Computed values

Within optB88-vdW on rev-vdW-DF2 geometries, an ordered monolayer of the phosphonic acid C6H7O3P (R-PO(OH)2 → RPO3H* + ½ H2, R = phenyl) on (111) face of bare copper (5.21 × 10¹⁴ molecules/cm², 2 per cell) (remark: this kind of calculation missed its lab check; such changes were mostly too negative; noisy by about 0.05 eV) is found to have a coating-induced work function change of -1.30 eV.
An ordered monolayer of the alkyne C6H10 (R-C≡CH → RCC* + ½ H2, R = butyl) on (0001) face of bare ruthenium (5.29 × 10¹⁴ molecules/cm², 1 per cell) was studied in BEEF-vdW on rev-vdW-DF2 geometries (remark: this kind of calculation missed its lab check; such changes were mostly too negative), where its coating-induced work function change equals -1.35 eV.
An ordered monolayer of the thiol C4H10S (R-SH → RS* + ½ H2, R = butyl) on bare Au(111) (4.58 molecules per nm², 1 per cell) was studied in BEEF-vdW on rev-vdW-DF2 geometries (remark: this kind of calculation missed its lab check; without the metal adatoms that real thiolates bind; such changes were mostly too negative; without the herringbone reconstruction), where its coating-induced work function change equals -1.26 eV.
Within r2SCAN+rVV10 on rev-vdW-DF2 geometries, an ordered monolayer of the thiol C8H18S (R-SH → RS* + H*, R = octyl, H* on a surface anion) on bare rutile SnO2(110) (2.33 × 10¹⁴ molecules/cm², 1 per cell) (remark: this kind of calculation missed its lab check; sensitive to the slab's thickness; such changes were mostly too negative) is found to have a work function shift relative to the uncoated surface, from the vacuum potential step in the absence of band bending of -1.34 eV.
An ordered monolayer of C6H6O (R-OH → RO* + H*, R = phenyl, H* on a surface anion) on bare (0001)-oriented α-Al2O3 substrate (2.56 × 10¹⁴ molecules/cm², 1 per cell) was studied in r2SCAN+rVV10 on rev-vdW-DF2 geometries (remark: this kind of calculation missed its lab check; such changes were mostly too negative), where its work function shift relative to the uncoated surface, from the vacuum potential step in the absence of band bending equals -0.38 eV.
An ordered monolayer of the thiol C10H5F17S (R-SH → RS* + H*, R = 1H,1H,2H,2H-perfluorodecyl, H* on a surface anion) on (001) face of bare monoclinic HfO2 (2.53 × 10¹⁴ molecules/cm², 2 per cell) was studied in r2SCAN+rVV10 on rev-vdW-DF2 geometries (remark: this kind of calculation missed its lab check; such changes were mostly too negative), where its work function shift relative to the uncoated surface, from the vacuum potential step in the absence of band bending equals 0.05 eV.
Within optB88-vdW on rev-vdW-DF2 geometries, an ordered monolayer of the thiol C10H5F17S (R-SH → RS* + H*, R = 1H,1H,2H,2H-perfluorodecyl, H* on a surface anion) on clean Cu2O(111) surface (1.61 × 10¹⁴ molecules/cm², 1 per cell) (remark: this kind of calculation missed its lab check; such changes were mostly too negative; a non-stoichiometric surface may be more stable; includes a rearrangement of the surface) is found to have a work function shift relative to the uncoated surface, from the vacuum potential step in the absence of band bending of -0.46 eV.
Within BEEF-vdW on rev-vdW-DF2 geometries, an ordered monolayer of the alkene C10H20 (Si-H* + R-CH=CH2 → Si-CH2CH2R*, R = octyl) on H-terminated Si(100)-(2×1) (one H per dimer atom) (3.38 × 10¹⁴ molecules/cm², 2 per cell) (remark: this kind of calculation missed its lab check; such changes were mostly too negative) is found to have a work function shift relative to the uncoated surface, from the vacuum potential step in the absence of band bending of -0.71 eV.
Within rev-vdW-DF2, an ordered monolayer of the sulfonic acid C4H10O3S (R-SO3H → RSO3* + ½ H2, R = butyl) on (110) face of bare molybdenum (4.77 × 10¹⁴ molecules/cm², 1 per cell) (remark: this kind of calculation missed its lab check; such changes were mostly too negative) is found to have a coating-induced work function change of -3.09 eV.
Within r2SCAN+rVV10 on rev-vdW-DF2 geometries, an ordered monolayer of the amine C12H27N (R-NH2 → RNH2*, R = dodecyl) on (0001) face of bare cobalt (5.44 × 10¹⁴ molecules/cm², 2 per cell) (remark: this kind of calculation missed its lab check; such changes were mostly too negative) is found to have a coating-induced work function change of -3.31 eV.
Within rev-vdW-DF2, an ordered monolayer of the amine C4H11N (R-NH2 → RNH2*, R = butyl) on (001) face of bare monoclinic WO3 (1.84 × 10¹⁴ molecules/cm², 1 per cell) (remark: this kind of calculation missed its lab check; such changes were mostly too negative) is found to have a work function shift relative to the uncoated surface, from the vacuum potential step in the absence of band bending of -1.33 eV.
An ordered monolayer of the thiol C18H38S (R-SH → RS* + H*, R = octadecyl, H* on a surface anion) on bare wurtzite ZnO(10-10) (4.47 × 10¹⁴ molecules/cm², 3 per cell) was studied in rev-vdW-DF2 (remark: this kind of calculation missed its lab check; such changes were mostly too negative), where its work function shift relative to the uncoated surface, from the vacuum potential step in the absence of band bending equals -0.63 eV.